Calculated properties

With DFT-r2SCAN, we obtain for NiRhAs4 [P21/c] a volume-specific absorption cross-section σ_abs/V of a small sphere in H₂O (400–700 nm) of 9.9 μm²/μm³ and a volume-specific absorption cross-section σ_abs/V of a small sphere in H₂O (700–1350 nm) of 4.2 μm²/μm³.
With DFT-r2SCAN, we obtain for intermetallic Fe₃Co₄ [R3̄m, No. 166] a volume-specific absorption cross-section σ_abs/V of a small sphere in H₂O (400–700 nm) of 14 μm²/μm³ and a volume-specific absorption cross-section σ_abs/V of a small sphere in H₂O (700–1350 nm) of 6.4 μm²/μm³.
Calculations on intermetallic Li₆HgSn [R3̄m, No. 166] with DFT-r2SCAN yield a volume-specific absorption cross-section σ_abs/V of a small sphere in H₂O (400–700 nm) of 36 μm²/μm³ and a volume-specific absorption cross-section σ_abs/V of a small sphere in H₂O (700–1350 nm) of 5.5 μm²/μm³.
Calculations on the yttrium iridium silicide Y₃Ir₂Si₃ [Cmcm, No. 63] with DFT-r2SCAN yield a volume-specific absorption cross-section σ_abs/V of a small sphere in H₂O (400–700 nm) of 13 μm²/μm³ and a volume-specific absorption cross-section σ_abs/V of a small sphere in H₂O (700–1350 nm) of 5.2 μm²/μm³.
With DFT-r2SCAN, we obtain for the lanthanum rhodium arsenide La₂Rh₈As [Amm2, No. 38] a volume-specific absorption cross-section σ_abs/V of a small sphere in H₂O (400–700 nm) of 15 μm²/μm³ and a volume-specific absorption cross-section σ_abs/V of a small sphere in H₂O (700–1350 nm) of 3.7 μm²/μm³.
Calculations on CsTl₂TeSe [P2₁/m, No. 11] with r²SCAN+rVV10 yield a volume-specific absorption cross-section σ_abs/V of a small sphere in H₂O (400–700 nm) of 10 μm²/μm³ and a volume-specific absorption cross-section σ_abs/V of a small sphere in H₂O (700–1350 nm) of 6.1 μm²/μm³.
With r²SCAN+rVV10, we obtain for La6As2PSe3 [C2/m] a volume-specific absorption cross-section σ_abs/V of a small sphere in H₂O (400–700 nm) of 8.6 μm²/μm³ and a volume-specific absorption cross-section σ_abs/V of a small sphere in H₂O (700–1350 nm) of 23 μm²/μm³.
With DFT-r2SCAN, we obtain for YZr2Co3 [P4/mmm] a volume-specific absorption cross-section σ_abs/V of a small sphere in H₂O (400–700 nm) of 11 μm²/μm³ and a volume-specific absorption cross-section σ_abs/V of a small sphere in H₂O (700–1350 nm) of 7.3 μm²/μm³.